compound & symmetry & case & method & remark & result \\
\hline
corundum Al2O3 & - & P interstitial migration, q=+5 & HSE & r2SCAN's barrier changed by +0.91 eV from the smaller supercell to the larger, so it may not be converged in the cell's size; r2SCAN's value in the smaller cell, where this and the later corrections are taken, differs from the larger cell's by 0.93 eV; this method missed its lab check & E_mig for diffusion in three dimensions 3.70 eV \\
wurtzite AlN & - & Ni interstitial migration, q=+2, unpaired electrons: 2 & r²SCAN & this method missed its lab check & E_mig (within the (0 0 1) plane) 1.84 eV \\
HfSiO4 & - & N migration by the vacancy mechanism, zircon-type, on O's site, paired with a vacancy of O, charge +1 & HSE & In r2SCAN a form with the empty site further from the guest, or the host further rearranged, lies up to 0.4 eV below the lowest compact form; this method missed its lab check & migration energy barrier in the [1 0 0] direction 2.19 eV \\
zinc-blende SZn & F-43m & Zr interstitial migration, q=+2 & HSE & - & barrier to long-range migration in three dimensions 0.81 eV \\
α-quartz GeO2 & P3_121 & Pd interstitial migration, q=+2 & HSE & - & energy barrier for migration along [0 0 1] 0.86 eV \\
FeO6Sr2Ta & P2_1/c & Sr vacancy diffusion, ion charge: 2, path: the easiest & HSE06 on a learned potential's paths & - & migration barrier E_m 3.27 eV \\
zinc-blende BN & - & Co interstitial migration, q=+1, unpaired electrons: 2 & RPA+ on r2SCAN's orbitals & this method missed its lab check & E_mig for diffusion in three dimensions 1.30 eV \\
tetragonal O2Zr & - & O vacancy diffusion, ion charge: -2, path: the easiest & r2SCAN on a learned potential's paths & - & migration barrier E_m 0.39 eV \\
diamond-cubic C & Fd-3m & Fe interstitial migration, q=+1, unpaired electrons: 1 & HSE & - & barrier to long-range migration in three dimensions 1.13 eV \\
zinc-blende SeZn & - & Si interstitial migration, q=+2 & r²SCAN & this method missed its lab check & E_mig for diffusion in three dimensions 0.63 eV \\
zinc-blende CdTe & F-43m & Ta interstitial migration, q=+2, unpaired electrons: 3 & r²SCAN & The search reached its limit of time before it had tried every likely hop, so a lower path is likelier than usual; If the spin changes on the way, to 1 unpaired electrons, the barrier in r2SCAN could be as low as 0.87 eV & barrier to long-range migration in three dimensions 0.98 eV \\
HoCo2Si2 & I4/mmm & Co migration by the interstitial mechanism, path: the easiest & r2SCAN on a learned potential's paths & - & migration barrier E_m 1.66 eV \\
tetragonal OSn & P4/nmm & vanadium interstitial migration, q=+3 & HSE & The search reached its limit of time before it had tried every likely hop, so a lower path is likelier than usual; r2SCAN's barrier changed by +0.93 eV from the smaller supercell to the larger, so it may not be converged in the cell's size; The lowest form's or the saddle's largest moves, in the smaller cell and then in HSE06, add up to over 0.8 Å, so HSE06's value is less sure & E_mig within the (0 0 1) plane 1.33 eV \\
MgTe & F-43m & Te vacancy diffusion, ion charge: -2, path: the easiest & r2SCAN+rVV10 on a learned potential's paths & - & migration barrier E_m 1.24 eV \\
ordered crystalline GaInO4Zn & P2/m & Ar interstitial migration, q=0 & r²SCAN & - & energy barrier for migration along [0 1 0] 0.68 eV; upper-bound migration energy E_m parallel to the (0 0 1) plane 1.34 eV; migration barrier ΔE_m in all three dimensions (upper limit) 3.37 eV \\
ordered zinc-blende As2GaIn & - & S interstitial migration, q=0 & RPA+ on HSE06's orbitals & The program warned of gap_may_close & E_mig (within the (0 0 1) plane) 0.90 eV \\
bulk 2H-MoS2 & - & diffusion of S-site O via S vacancies, q=0 & RPA+ on HSE06's orbitals & At the highest saddle the closed shell isn't the lowest electronic state; If the spin changes on the way, to 2 unpaired electrons, the barrier in r2SCAN could be as low as 2.74 eV; If the spin changes on the way, to 2 unpaired electrons, the barrier in HSE06 could be as low as 2.54 eV; The program warned of gap_may_close; this method missed its lab check & E_mig (within the (0 0 1) plane) 2.92 eV \\
rock-salt MgO & Fm-3m & Au interstitial migration, q=+1 & HSE & - & barrier to long-range migration in three dimensions 0.38 eV \\
Ge & Fd-3m & Ti migration by the interstitial mechanism, diamond-cubic, charge +1, unpaired electrons: 3 & HSE & - & barrier to long-range migration in three dimensions 1.26 eV \\
bixbyite In2O3 & - & Cu interstitial migration, q=+1 & RPA+ on HSE06's orbitals & this method missed its lab check & E_mig for diffusion in three dimensions 0.32 eV \\
pyrite-type NiS2 & Pa-3 & S vacancy diffusion, path: the easiest & HSE06 on a learned potential's paths & - & migration barrier E_m 2.27 eV \\
TiO2 & I41/amd & W migration by the vacancy mechanism, anatase, on Ti's site, paired with a vacancy of Ti, charge -2 & r²SCAN & - & energy barrier for migration along [1 0 0] 2.70 eV; max. E_TS over solute jumps 2.20 eV; migration barrier ΔE_m in all three dimensions (upper limit) 3.59 eV \\
LaMg2Ni9 & R-3m & Ni interstitial migration, path: the easiest & r2SCAN on a learned potential's paths & - & migration barrier E_m 0.79 eV \\
zinc-blende GaSb & - & Hf interstitial migration, q=+1, unpaired electrons: 3 & RPA+ on HSE06's orbitals & If the spin changes on the way, to 1 unpaired electrons, the barrier in r2SCAN could be as low as 1.19 eV & E_mig for diffusion in three dimensions 1.61 eV \\